Simulation summary

- H-terminated Si0.5Ge0.5(100)-(2×1) (one H per dimer atom), reaction Ge-H* + MoCl5 → Ge-Cl* + MoHCl4, 1.22 nm² cell: HSE06-D3(BJ)//r2SCAN+rVV10 with a ωB97M-V cluster correction (remark: r2SCAN+rVV10 missed its lab check on barriers; one random arrangement of the alloy) apparent barrier (transition state vs. separated reactants) -0.31 eV
- clean Ru(10-10) surface, MoCl5 adsorbed on a full inhibitor layer of aniline (bound by aniline → C6H6N* + ½ H2; 3.3 per nm²), 0.92 nm² cell: transition-state theory on rev-vdW-DF2//r2SCAN+rVV10 (remark: not checked against measurements; each molecule is taken to wait as the bound ion; its electronic state is in doubt; r2SCAN+rVV10's magnetism here may be an artefact; the adsorbed precursor is ionized, so this holds only at about one per cell; with estimated vibrations) kB T² d ln k_des/dT for molecular desorption at 400 °C 1.52 eV, log10[k_des,mol (s⁻¹)] at 250 °C 2.2, log10[k_des,mol (s⁻¹)] at 400 °C 5.5, log10[k_des,mol (s⁻¹)] at 550 °C 7.5